Computed values

When MnCl4 (manganese(IV) chloride) (P2/c) is calculated with r2SCAN+U+rVV10, the conduction-band effective mass is 3.80 m_0.